Calculated properties

We ran r²SCAN on cubic Rh2HfGa in #225 and found that its Re εr at 633 nm wavelength is 9.4 and its imaginary part of the dielectric function at 633 nm is 18.
We ran r²SCAN on tetragonal Ba2Mg3In5 in #115 and found that its Re εr at 633 nm wavelength is -4.5 and its imaginary part of the dielectric function at 633 nm is 20.
We ran r²SCAN on Y3RhPt2Zn2In in Amm2 and found that its Re εr at 633 nm wavelength is -3.7 and its imaginary part of the dielectric function at 633 nm is 12.
We ran r²SCAN on tetragonal LaNiAlN in #129 and found that its Re εr at 633 nm wavelength is 4.3 and its imaginary part of the dielectric function at 633 nm is 6.9.